DFT results

With r2SCAN, we obtain for Ga8RuY2 (space group P4/mmm) a plasma frequency ωp of 4.61 eV, an rms Fermi velocity ⟨v_F²⟩^(1/2) of 7.21 ×10⁵ m/s, a ρ0λ product of 17.5 ×10⁻¹⁶ Ω m², a minimum plasma frequency of 3.71 eV, a plasma frequency along the direction where it is highest of 4.99 eV and a ρλ along the most favorable axis of 15.0 ×10⁻¹⁶ Ω m².
With r2SCAN, we obtain for Al5Zn2Ag5 (space group C2/m) a width of the hyperbolic frequency range of 0.00 eV and an average imaginary part of the interband relative permittivity (800–2500 nm) of 79.
With r²SCAN+U, we obtain for FeLi6Cl8 (space group I4/mmm) a largest sphere-integrated spin magnetic moment of 3.61 μB.
With r²SCAN+rVV10, we obtain for Ba5As2 (space group C2/c) an electric field gradient (EFG) Vzz at arsenic nuclei of -4.16 ×10²¹ V/m², an asymmetry parameter of the electric field gradient at As of 0.84, a magnitude of the As quadrupole coupling constant of 31.3 MHz and an As NQR frequency ν_NQR (highest line) of 17.4 MHz.